Sr_In in cubic Al3InP4 in P-43m, cubic (alloy with ordered site occupancies) was studied in HSE06 (remark: the host's gap may be too narrow; not checked against measurements), where its (0/-1) thermodynamic transition level above the valence band edge equals 0.64 eV and its (0/-1) thermodynamic transition level below the conduction band edge equals 1.77 eV.
the aqueous cleavage of the Si-N bond of SiF3-NHSiH3 (a cluster model of silicon nitride) by water (no further explicit waters, etchant at 1 mol/L, associative path) was studied in r2SCAN-D4/SMD//B3LYP-D4 (remark: this method missed its lab check), where its Gibbs free energy of the reactant complex relative to the separated reactants at 25 °C equals 13.0 kJ mol⁻¹, its relative Gibbs energy of TS1 (Si-O bond forming and H transfer, 25 °C, separated reactants taken as zero) equals 93.0 kJ mol⁻¹, its Gibbs free energy of the intermediate (adduct) relative to the separated reactants at 25 °C equals -28.0 kJ mol⁻¹, its Gibbs free energy change ΔG on going from the separated reactants to the second TS (Si–N scission) at 25 °C equals -11.1 kJ mol⁻¹ and its Gibbs free energy of the product complex relative to the separated reactants at 25 °C equals -26.1 kJ mol⁻¹.
Rh_Hf in HfO4Zr in P21, monoclinic (alloy with ordered site occupancies) was studied in HSE06, where its d_min(Rh–O), q = +2 equals 1.81 Å, its off-center distance of the Rh dopant, charge state +2 equals 0.35 Å, its d_min(Rh–O), q = +1 equals 1.80 Å, its off-center distance of the Rh dopant, charge state +1 equals 0.32 Å, its d_min(Rh–O), q = 0 equals 1.95 Å and its off-center distance of the Rh dopant, charge state 0 equals 0.29 Å.
Within r²SCAN, an O atom (bonded to 1 In, 1 Ga and 2 Zn; 2.60 Å from the defect) at an O vacancy holding one H (charge +1; as H on metal; the missing O was bonded to 2 Ga and 1 Zn; nearest metals Ga at 1.8 Å, Ga at 1.9 Å, Zn at 2.2 Å, Ga at 2.9 Å and Zn at 3.4 Å) in amorphous In-Ga-Zn oxide (In:Ga:Zn = 1:3:2) (remark: not checked against measurements; a learned potential made the glass; without the cell's charged background, about 0.2 eV higher per unit of positive charge; with the core hole its sign may differ) is found to have an initial-state O 1s core-level shift (CLS) from the mean O binding energy in the defect-free film of 0.33 eV and an initial-state contribution to the O 1s binding energy shift, referenced to the same atom with no defect present of 0.37 eV.
Within r2SCAN ΔSCF, a Ga atom (neighbours O at 1.81, 1.86, 1.92 and 1.97 Å; nearest metal Ga at 2.85 Å; 3.72 Å from the defect) at an O vacancy (charge +2; the missing O was bonded to 2 In and 1 Ga; nearest metals Ga at 2.0 Å, In at 2.3 Å, In at 2.5 Å, Ga at 2.7 Å and In at 3.0 Å) in In-Ga-O in the amorphous phase (In:Ga at. ratio 2:1) (remark: not checked against measurements; a learned potential made the glass; without the cell's charged background, about 0.2 eV higher per unit of positive charge) is found to have a XPS chemical shift ΔEb of the Ga 2p level relative to its mean in the defect-free film of 0.39 eV.
An O atom (bonded to 3 In and 1 Ga; 3.12 Å from the defect) at an O vacancy holding one H (charge -1; as H on metal; the missing O was bonded to 3 In and 1 Ga; nearest metals Ga at 1.8 Å, In at 2.2 Å, In at 2.4 Å, In at 2.5 Å and Ga at 3.4 Å) in amorphous multicomponent oxide with In, Ga and Zn cations in a mole ratio of 2:1:2 was studied in LAK on r2SCAN geometries (remark: such values missed their lab check; a learned potential made the glass; it may ionize in a larger cell; metals trap two of the electrons, and in HSE06 such forms are almost never as stable as charge +1), where its electric quadrupole coupling constant C_Q of the O-17 nucleus equals -1.97 MHz.
the aqueous cleavage of the Si-O bond of SiF3-OGa(OH)2(H2O) (a cluster model of a silicate of Ga) by HF2⁻ (3 further explicit waters, etchant at 1 mol/L, associative path) was studied in ωB97M-V/SMD//B3LYP-D4 (remark: this method missed its lab check; includes the metal's uptake of water; the metal may hold too few waters; forms with a further bridge, which can be much lower, were left out), where its Gibbs free energy of the reactant complex relative to the separated reactants at 25 °C equals -6.0 kJ mol⁻¹, its relative Gibbs energy of TS1 (Si-F bond forming and H transfer, 25 °C, separated reactants taken as zero) equals 6.3 kJ mol⁻¹, its free-energy difference at 25 °C (first intermediate, an adduct, minus separated reactants) equals -32.3 kJ mol⁻¹, its free energy of intermediate 2 (an adduct) with respect to the isolated reactants at 25 °C equals -27.5 kJ mol⁻¹, its G(TS3) − ΣG(isolated reactants) for Si–F bond making with H transfer at 25 °C equals -14.2 kJ mol⁻¹ and its Gibbs free energy of the third intermediate (adduct) relative to the separated reactants at 25 °C equals -67.4 kJ mol⁻¹.
the aqueous equilibrium [B(OH)4]⁻ + C6H8O7 ⇌ [B(C6H5O7)(OH)]⁻ + 3 H2O (ligand, in any protonation state: citrate) was studied in ωB97M-V/SMD//B3LYP-D4 with 12 explicit outer waters (remark: not checked against measurements, and ωB97M-V/SMD's mean absolute error on binding constants is 2.5 log units), where its decadic logarithm of Keq at 25 °C equals 6.0 and its standard reaction Gibbs energy at 25 °C equals -34.4 kJ mol⁻¹.
Ru-for-Se substitution in a freestanding 2H-phase MoSe2 monolayer was studied in rev-vdW-DF2, where its q at EF = E_VBM + Eg/2 equals 0.00 e.
Within r2SCAN+rVV10//rev-vdW-DF2, the reaction Ru(EtCp)(dmpd)* → Ru(CH3C(CH2)CHC(CH2)CH2)(EtCp)* + H* on Ru(10-15) precovered with 5.9 CO per nm² (1.69 nm² cell, dmpd: 2,4-dimethylpentadienyl) (remark: the same calculation in rev-vdW-DF2 missed its lab check on clean surfaces' barriers; any barrier to entering the layer is left out) is found to have an ETS − E(gas-phase reactant) of -3.65 eV.
Within LDA + Kubo-Greenwood on PBEsol geometries, a random distribution of Mo on the Ta sublattice of cubic Ta in Im-3m, cubic (defect-to-lattice-site ratio 6.0:100, frozen ions, orientationally averaged) (remark: spin-orbit coupling, which is left out, would probably raise it) is found to have a residual resistivity ρ0 of 4.7 μΩ·cm and a residual resistivity per unit defect concentration of 0.78 μΩ cm per % of sites.
Within HSE06, an As vacancy near the interface of HfO2 on Ga-terminated GaAs(001) (4.7 Å into the GaAs from interface 1, the upper cation-terminated (001) face of GaAs against HfO2, at a site bonded to 4 Ga, Fermi level at the VBM of GaAs, against grey As) (remark: one site in one model; not checked against measurements) is found to have an E^f (q = +3) of 3.32 eV, an E^f (q = +2) of 3.30 eV, an E^f (q = +1) of 2.95 eV and an E^f (q = 0) of 3.65 eV.
cation-deficient wurtzite Zn0.67Mg0.33O with 4.17% of cation sites vacant to compensate In on 8.33% of cation sites (unstressed, one Zn26Mg16In4O48 SQS, uniform polarity inversion across the flat-layer hexagonal state) was studied in r²SCAN (remark: the same calculation in r2SCAN+rVV10 missed its lab check; real films switch at far lower fields), where its intrinsic coercive field from the maximum slope of the switching path, forward equals 3.4 MV/cm and its intrinsic coercive field from max. dE/dP along the path, backward switching equals 2.9 MV/cm.
Li_Zn-W_In in monoclinic GaInO4Zn in P2/m, monoclinic (Ga and Zn ordered in rows, charge 0, spin 1, on the In site with 6 O at a mean 2.19 Å, about C1 symmetry, nucleus: Ga with 5 O at 1.84 to 2.17 Å, 3.59 Å from the atom with the most spin) was studied in r2SCAN on HSE06 geometries (remark: sensitive to the k-mesh; rough, as it's sensitive to the k-mesh; the isotropic part lacks core polarization; in a test radical the isotropic part was over 25% off the all-electron value), where its Fermi contact term for ⁶⁹Ga equals 14.1 MHz and its b(⁶⁹Ga) (axial hf term, A∥ = a + 2b) equals 0.68 MHz.
Within r2SCAN+rVV10, the etch step (*Ge)GeH2(OH) + H2O(g) → *GeH + GeH2(OH)2(g) (H2O breaking the last Ge-Ge back bond) on Ge(111), with one H on each top Ge atom (1.25 nm² cell) (remark: its k-points omit Γ, so the gap may be too wide) is found to have a calculated band gap of the thin slab before the reaction step, including surface states of 1.49 eV, a calculated transition-state bandgap of the thin slab with surface states of 1.45 eV and a calculated thin-slab band gap including surface states after the reaction step and removal of any gaseous product of 1.49 eV.
Within HSE06, an added O atom (bonded to 3 Ga at 1.91 to 1.93 Å; 1.2 Å into the Al0.25Ga0.75N from the interface at the N face (000-1) of Al0.25Ga0.75N) at an N dangling bond (backed by three Ga) with O in place of the N (charge 0; 1.2 Å into the Al0.25Ga0.75N from the interface at the N face (000-1) of Al0.25Ga0.75N) in a stack of Al2O3 on Al0.25Ga0.75N(0001) (remark: one small model of the interface; the glass has partly ordered) is found to have a ground-state intrinsic atomic orbital (IAO) charge on the oxygen atom of -0.74 e.
Ga_Mg-H_i in MgO (charge +1, spin 1/2, about C4v symmetry, nucleus: Mg with 6 O at 1.93 to 2.12 Å, 2.97 Å from the atom with the most spin) was studied in PBEsol on HSE06 geometries (remark: this charge is never the stable one; the isotropic part lacks core polarization), where its isotropic part of the ²⁵Mg hyperfine tensor equals -9.17 MHz and its axial component b of the ²⁵Mg hyperfine tensor (A∥ = A_iso + 2b) equals -0.63 MHz.
Within r2SCAN+rVV10, the W monomer on a monolayer of Ru strained pseudomorphically to Ir(111) (remark: not checked against measurements; the program warned about an electronic state; the added element's arrangement is assumed) is found to have a minimum activation energy for surface diffusion by hopping of 0.647 eV.
The reaction PH2* + H* → PH* + H2(g) (elimination from an adsorbed fragment; the group's H leaves with the other site's H) at two bonded surface atoms (Ge-PH2 and Ge-H) on otherwise saturated H/Si(110) surface (1.25 nm² supercell) was studied in transition-state theory on RPBE//r2SCAN+rVV10 (remark: not checked against measurements), where its log10 of the barrier-crossing rate constant (k in s⁻¹) at 400 °C equals 0.3, its log10 of the barrier-crossing rate constant (k in s⁻¹) at 600 °C equals 3.5, its log10 of the barrier-crossing rate constant (k in s⁻¹) at 800 °C equals 5.5 and its log10 of the barrier-crossing rate constant (k in s⁻¹) at 1000 °C equals 6.9.
the reaction N2* → 2 N* on Al/Cu-terminated η2-CuAl(001) (axes b < c < a) was studied in RPBE//rev-vdW-DF2 (remark: the reactant is unbound in this method, so this means little), where its activation energy from the adsorbed reactant equals 2.10 eV.
Hf_Si-Hf_Si in β-N4Si3 (minimum-energy configuration at every charge state) was studied in HSE06 (remark: not checked against measurements), where its (-1/-2) thermodynamic transition level above the valence band edge equals 4.79 eV, its shift per unit pressure of the (-1/-2) defect level measured from the valence band edge, ET − EV equals -7 meV/GPa and its ∂(E_CBM − ε(-1/-2))/∂P equals 21 meV/GPa.
Within r²SCAN, one impact of a neutral 25 eV H atom on single layer of WSe2 (impacting along the normal, in-plane distances 0.51 Å from the uppermost Se and 1.48 Å from W 1.7 Å below the top, at 0 K, when the force on the projectile peaks) (remark: not checked against measurements; the pseudopotentials make the closest collision's repulsion too low; one trajectory, not a mean) is found to have a potential energy change ΔE_pot from the resting slab and far-off projectile of 23.42 eV.
N_i in hafnon (HfO4Si) was studied in DD-RSH-CAM (remark: this charge state isn't settled), where its d_min(N–O), q = +3 equals 1.23 Å, its d_min(N–O), q = 0 equals 1.33 Å, its d_min(N–O), q = -1 equals 1.46 Å and its d_min(N–Si), q = -3 equals 1.80 Å.
The band of the symmetric Ti-F stretch of F bonded to three Ti (the higher in wavenumber of 2 such; one mode per cell) on TiN(111), with a full layer of F in the places of the next N (0.9 nm² cell) was studied in PBEsol (remark: an idealized termination), where its mean bond length ⟨r⟩ of the stretching bonds equals 2.132 Å.
Within B3LYP-D4/C-PCM, the second transition state in the aqueous cleavage of the Ge-Ge bond of Ge(GeH3)(OH)2-GeH3 (a cluster model of germanium) by HF2⁻ (1 further explicit water, etchant at 1 mol/L, associative path; at this point: Ge-Ge breaks) is found to have a Ge–Ge distance to the leaving group of 3.649 Å and an imaginary frequency magnitude of 34 cm^-1.
P substituting for Cu at the Σ5 (210)[001] symmetric tilt grain boundary in fcc Cu (one P atom per 0.14 nm² of boundary, pulled along its normal at 0 K with the lateral lattice held, 30-site bicrystal 3.6 Å across at its narrowest with boundaries 12 Å apart, strain counted from the clean bicrystal's length, tension positive) was studied in r²SCAN, where its normal component of stress at 12% extension equals 13.1 GPa, its normal component of stress at 15% extension equals 11.8 GPa and its normal component of stress at 18% extension equals 13.4 GPa.
Se_O in bixbyite In2O3 (total spin moment of 1 μB in the +1 charge state and 0 μB in the 0 charge state) was studied in HISS (remark: one charge is never the lowest (negative U); the host also self-traps holes; such values missed their lab check), where its vertical optical emission energy, defect to valence band, charge 0 before capture equals 0.70 eV and its E_opt (vertical), hole photoionization to the valence band from charge +1 equals 3.23 eV.
Molybdenum-site vanadium in orthorhombic MoN in Pnma, orthorhombic was studied in r²SCAN, where its Bader charge on V equals 1.54 e, its atomic magnetic moment of vanadium equals 0 μB, its relaxation volume equals -2.7 Å^3, its minimum V-N distance equals 2.07 Å and its minimum V-Mo distance equals 2.57 Å.
Within PBEsol on HSE06 geometries, an O vacancy (charge +2; 2.7 Å into the amorphous SiO2 from the interface at the N face (000-1) of GaN; nearest its centre are O at 1.7 Å, Si at 1.9 Å and O at 2.4 Å) in a stack of SiO2/GaN stack with interfaces on the polar GaN faces (remark: atoms' shifts narrowly missed their lab check; one small model of the interface) is found to have a defect-induced initial-state Ga 2p CLS of a single atom at 3.2 Å from the centre of the defect of 1.03 eV, a defect-induced initial-state N 1s CLS of a single atom at 3.5 Å from the centre of the defect of 0.74 eV, a defect-induced initial-state Si 2p CLS of a single atom at 3.8 Å from the centre of the defect of 1.59 eV, a defect-induced initial-state O 1s CLS of a single atom at 3.9 Å from the centre of the defect of 3.02 eV and a defect-induced initial-state Si 2p CLS of a single atom at 3.9 Å from the centre of the defect of 1.48 eV.
Within HSE06, gallium interstitial near the heterointerface of an amorphous Al2O3 film on amorphous InGaZn4O7 (4.7 Å into the amorphous Al2O3 from interface 1, bonded to 5 O at charge +3, bonded to 1 Al + 2 O at charge +1, Fermi level at the VBM of amorphous InGaZn4O7, against α-Ga) (remark: one site in one model; a hybrid's energy for a metal is a doubtful reference; not checked against measurements) is found to have an E^f (q = +1) of -1.62 eV.
A freestanding 1.52-nm-diameter nanowire oriented along the [2-1-10] direction of hexagonal Co in P63/mmc, hexagonal (43 atoms per period) was studied in PBEsol (remark: a lower magnetic state may have been missed), where its g(EF), electronic density of states per atom at the Fermi level equals 0.890 states/(eV atom).
Within RPBE//rev-vdW-DF2, the reaction Ru(chd)(CO)3* → Ru(CO)3* + chd* on Al-terminated RuAl(100) precovered with 22.3 Ru per nm² (1.61 nm² cell, chd: 1,3-cyclohexadiene) (remark: the barrier may be too high, as the path starts above the reactants' lowest state; the program warned about an electronic state; the search may have missed a lower arrangement of the layer; the clean surface's value is doubtful; it binds differently on the clean surface) is found to have a transition-state energy relative to that on the clean surface, both referenced to the gas phase of -3.20 eV.